First-principles data

compound  system  theory  remark  result
TiN(111), with a full layer of NH in the places of the next N  bis(cyclopentadienyl)ruthenium adsorbed, 0.93 nm² cell  transition-state theory on optB88-vdW//r2SCAN+rVV10  not checked against measurements  Arrhenius activation energy of molecular desorption (250 °C) 0.59 eV; log10 of the rate constant of molecular desorption in s⁻¹ (150 °C) 9.4; log10 of the rate constant of molecular desorption in s⁻¹ (250 °C) 10.8; log10 of the rate constant of molecular desorption in s⁻¹ (350 °C) 11.7; log10 of the rate constant of molecular desorption in s⁻¹ (450 °C) 12.3
amorphous HfO2 with 6.7 OH per nm²  reaction HfCl4 → HfCl3* + Cl* at a full inhibitor layer of hexafluoroacetylacetone (enol) (bound by Hhfac + OH* → C5HO2F6* + H2O; 2.5 per nm²), less one molecule per cell,, 1.19 nm² cell, gas at 10 Pa  transition-state theory on optB88-vdW//r2SCAN+rVV10  not checked against measurements; one patch of a glass that a learned potential made; the reference layer relaxed to a lower form; with estimated vibrations  Arrhenius activation energy of the reaction from the adsorbed state (250 °C) 0.42 eV; log10 of the rate constant of the reaction from the adsorbed state in s⁻¹ (250 °C) 7.9; log10 of the reverse rate constant in s⁻¹ (250 °C) 5.3; log10 of the forward rate per site in s⁻¹, ignoring the reverse reaction (250 °C) 4.1
bare (111) face of copper  reaction [C8H17S]* + RuO4 → [C8H17S]ORuO3* at a full inhibitor layer of 1-octanethiol (bound by OctSH → C8H17S* + ½ H2; 6.1 per nm²), 1.48 nm² supercell, gas pressure 10 Pa  transition-state theory on rev-vdW-DF2//r2SCAN+rVV10  not checked against measurements; from a constrained structure, not a true saddle; the top may be a constrained point on the way into the layer; with estimated vibrations  log10 of the rate constant of the reaction from the adsorbed state in s⁻¹ (250 °C) -12.1
amorphous Si3N4 with 4.3 NH2 and 4.3 NH per nm², carrying the product of N-H* + MoCp2H2 → N-MoH2(C5H5)* + CpH  H2 adsorbed, 1.16 nm² supercell, gas pressure 10 Pa  transition-state theory on HSE06-D3(BJ)//r2SCAN+rVV10  not checked against measurements; includes a rearrangement of the surface; one patch of a glass that a learned potential made; the slab has a lower form  log10 of the equilibrium fractional coverage by the intact molecule, ignoring reactions (250 °C) -9.6
amorphous SiO₂ with 4.1 OH/nm²  reaction Ru(tmm)(CO)3 → Ru(tmm)(CO)2* + CO (Ru(tmm)(CO)3 = tricarbonyl(trimethylenemethane)ruthenium) at a full inhibitor layer of (dimethylamino)dimethyl(3,3,3-trifluoropropyl)silane (bound by SiMe2(C2H4CF3)(NMe2) + H* → SiC5H10F3* + C2H7N; 2.1 per nm²), less one molecule per cell,, simulation cell cross-section 1.45 nm²  HSE06-D3(BJ)//r2SCAN+rVV10  not checked against measurements; one patch of a glass that a learned potential made; the slab has a lower form  transition-state energy (relative to the separated reactants) 1.16 eV; activation barrier (from the adsorbed state) 1.90 eV; shift of the transition-state energy by the inhibitor (inhibited less uninhibited surface, each at its best site) 0.21 eV; reaction energy (from the separated reactants to the adsorbed products) 0.87 eV; reaction energy (from the separated reactants to the separated products) 0.98 eV
bare (110) face of tungsten  reaction Zr(NMe2)4 → C8H23N4Zr* + H* (by C-H scission; Zr(NMe2)4 = tetrakis(dimethylamido)zirconium) at a full inhibitor layer of aniline (bound by aniline → C6H6N* + ½ H2; 2.7 per nm²), less one molecule per cell,, simulation cell cross-section 1.48 nm²  r2SCAN+rVV10  not checked against measurements; its electronic state is in doubt  activation barrier (from the adsorbed state) 0.63 eV
amorphous Al₂O₃ with 7.2 OH/nm²  reaction O-[C3H9Si]* + MoO2(acac)2 → O-MoO(acac)2(O[C3H9Si])* (MoO2(acac)2 = bis(acetylacetonato)dioxomolybdenum) at a full inhibitor layer of (dimethylamino)trimethylsilane (bound by SiMe3(NMe2) + H* → SiC3H9* + C2H7N; 2.7 per nm²), 1.11 nm² supercell, gas pressure 10 Pa  transition-state theory on rev-vdW-DF2//r2SCAN+rVV10  not checked against measurements; one patch of a glass that a learned potential made; the slab has a lower form; with estimated vibrations  log10 of the rate constant of the reaction from the adsorbed state in s⁻¹ (250 °C) -7.8
Mo(110), with half a layer of O in threefold hollows (2×1)  reaction Ru(tmm)(CO)3 → C7H5O3Ru* + H* (by C-H scission, on the surface's metal atoms; Ru(tmm)(CO)3 = tricarbonyl(trimethylenemethane)ruthenium), 1.12 nm² cell, gas at 10 Pa  transition-state theory on optB88-vdW//r2SCAN+rVV10  r2SCAN+rVV10 missed its lab check on sticking probabilities; a lower, reacted state exists; the saddle may be that of another motion  Arrhenius activation energy of the reaction from the adsorbed state (250 °C) 0.81 eV; log10 of the rate constant of the reaction from the adsorbed state in s⁻¹ (250 °C) 6.4; log10 of the reverse rate constant in s⁻¹ (250 °C) 4.0; log10 of the reaction probability per collision (250 °C) -6.1
distorted bare cubic TaN(100) surface  reaction [C2H3O2]* + Ta(NMe2)5 → NMe2* + [C2H3O2]Ta(NMe2)4* (Ta(NMe2)5 = pentakis(dimethylamido)tantalum) at a full inhibitor layer of acetic acid (bound by AcOH → C2H3O2* + ½ H2; 5.2 per nm²), less one molecule per cell,, 1.54 nm² supercell, gas pressure 10 Pa  transition-state theory on rev-vdW-DF2//r2SCAN+rVV10  not checked against measurements; from a constrained structure, not a true saddle; its electronic state is in doubt; other bonds change too; the ideal slab's distortion is peculiar to this cell; with estimated vibrations  log10 of the net rate per site in s⁻¹, ignoring competing reactions (150 °C) -33.6; log10 of the net rate per site in s⁻¹, ignoring competing reactions (250 °C) -28.3; log10 of the net rate per site in s⁻¹, ignoring competing reactions (350 °C) -24.6
GaN(0001), with OH on three in four of the top Ga atoms and H2O on the rest  reaction O-H* + MoF6 → O-MoF5* + HF, 1.05 nm² cell, gas at 10 Pa  transition-state theory on rev-vdW-DF2//r2SCAN+rVV10  this method missed its lab check on sticking probabilities; a higher saddle may lie on the way; the polar slab has an unscreened field; the slab has a lower form  log10 of the reverse rate constant in s⁻¹ (250 °C) 9.5; log10 of the reaction probability per collision (250 °C) 0.0
Si(100)-(2×1), with one NH2 and one H on each dimer, and every NH2 on the same side of the row  reaction Si-H* + MoCl5 → Si-Cl* + MoHCl4, 1.18 nm² cell  HSE06-D3(BJ)//r2SCAN+rVV10  r2SCAN+rVV10 missed its lab check on barriers; includes a rearrangement of the surface; its electronic state is in doubt; the adsorbed molecule has a nearly broken bond  activation barrier (from the adsorbed state) 2.41 eV
amorphous MoO₃ with 4.1 OH/nm² (model of the native oxide on Mo)  H2O adsorbed on a full inhibitor layer of pyridine (bound by pyridine → C5H4N* + H*; 2.0 per nm²), 1.46 nm² supercell, gas pressure 10 Pa  transition-state theory on r2SCAN+rVV10  this method missed its lab check on layers' densities and losses; a structure isn't fully relaxed; its electronic state is in doubt; one patch of a glass that a learned potential made  log10 of the equilibrium fractional coverage by the intact molecule, ignoring reactions (250 °C) -7.5